Computed values

crystal	space group	method	result
Tl₂GeBr₆	Fm3̄m	rev-vdW-DF2	formation energy -0.7 eV/atom
ThNi₂Pt₃	Imm2	r2SCAN	density 15.84 g/cm³; energy above competing phases 90 meV/atom; cohesive energy 6.06 eV/atom; states at Fermi level 0.75 per eV per atom